compound & space group & functional & refractive index from the HSE06 hybrid functional & HSE06 birefringence & measured \\
\hline
ZnPtS2 (zinc platinum sulfide) & P42/mmc & HSE06, on the structure from r2SCAN, of the electrons alone, at long wavelengths & 2.684 & 0.050 & - \\
BeHfF6 (beryllium hafnium fluoride) & C2/c & HSE06, on the structure from r2SCAN, of the electrons alone, at long wavelengths & 1.422 & 0.040 & - \\
K3Na(SO4)2 & P-3m1 & HSE06, on the structure from r2SCAN, of the electrons alone, at long wavelengths & 1.493 & 0.012 & refractive index 1.491 (glaserite, at 589 nm, in the basal plane, 298 K), size of the birefringence 0.006 (glaserite) \\
NaAu(SO4)2 & P21/c & HSE06, on the structure from r2SCAN, of the electrons alone, at long wavelengths & 1.705 & 0.381 & - \\